r2SCAN+U run on Mn1 Ni3 O5 (C2/m) finished: G = 90 GPa, modulus of elasticity = 229 GPa
HSE06 run on Ge16 Ni1 Pt16 Ti16 (I-43m) finished: calculated energy gap including spin-orbit interaction = 1.25 eV
r2SCAN+rVV10 run on As2 Cu1 Sb1(112) surface (I-42d) finished: γ_surf = 0.56 J/m^2
r2SCAN run on Cs1 F2 Ga1 O1(130) surface (Pbcm) finished: γ_surf = 0.24 J/m^2
an optimally tuned hybrid (PBE-based) run on ZnHfN2 (P3m1) finished: tuned short-range exact-exchange admixture = 19.2 %, spread Ω of the Wannier function used in the optimal tuning = 1.80 Å²
r2SCAN run on Ti3AlB4N2 (P63/mmc), (10-14) surface finished: γ_surf = 2.82 J/m^2
r2SCAN, with the LDA for the positron run on B3 Ni1 W3 (Cmcm) finished: defect-free positron lifetime τ_bulk = 90 ps
r2SCAN run on Ni3 O16 Th9 (P-3m1) finished: calculated band gap Eg = 0.00 eV
PET-MAD corrected by r2SCAN+U, by classical dynamics run on F4 La1 Rb1 (R-3m), element: F, temperature: 800, vacancies: 0 finished: log Dtr (or upper bound) for F in the ideal lattice from DFT-corrected MLIP MD at T = 800 K = -6.58 cm²/s, log₁₀ of the 800 K F ionic conductivity σ (defect-free lattice, may be an upper limit) = -1.36 log₁₀ of S/cm
r2SCAN+rVV10 run on BaTm2Te4 (Pnma) finished: formation enthalpy = -1.81 eV/atom
r2SCAN+rVV10 run on B1 N1 O3 Pt1 Sr4(110) surface (P4/nmm) finished: workfunction = 2.09 eV
r2SCAN run on Ga1 In1 N2 (Pna21) finished: formation enthalpy = -0.36 eV/atom